Calculations on SnIrTe [P21/c] with DFT-r2SCAN yield an electron effective mass of 0.62 m_e. With DFT-r2SCAN, we obtain for Sr2BiOsO6 [C2/m] an electron effective mass of 0.74 m_e. Calculations on Mn(SO4)2 [R3] with r2SCAN+U yield an electron effective mass of 9.40 m_e. Calculations on Rb2NaAl2(PO4)3 [P21/c] with DFT-r2SCAN yield an electron effective mass of 0.51 m_e. With r2SCAN+rVV10, we obtain for RbCeAuTe3 [Cmcm] an electron effective mass of 43.00 m_e. Calculations on Rb2MoBrCl6 [P1] with r2SCAN+U+rVV10 yield an electron effective mass of 14.00 m_e. With DFT-r2SCAN, we obtain for CeIrH6 [R-3m] an electron effective mass of 19.00 m_e. With r2SCAN+rVV10, we obtain for Fr3Pu2Cl8 [P-1] an electron effective mass of 13.00 m_e. Calculations on C12H8Cl2N2O2Os [Pc] with r2SCAN+rVV10 yield an electron effective mass of 6.00 m_e. Calculations on RbY2InSe4 [P-6m2] with r2SCAN+rVV10 yield an electron effective mass of 0.75 m_e. Calculations on Sn6SiO8 [F-43m] with DFT-r2SCAN yield an electron effective mass of 0.50 m_e. With DFT-r2SCAN, we obtain for CaMg5P4 [P-3m1] an electron effective mass of 0.49 m_e. Calculations on KAgBiCl5 [C2/c] with r2SCAN+rVV10 yield an electron effective mass of 1.10 m_e. With r2SCAN+rVV10, we obtain for C5H6CdCl3N3O2 [C2/c] an electron effective mass of 8.10 m_e. With DFT-r2SCAN, we obtain for La2PdRhO6 [C2/m] an electron effective mass of 9.90 m_e. Calculations on Na2Al2TeS3 [C2] with r2SCAN+rVV10 yield an electron effective mass of 0.34 m_e.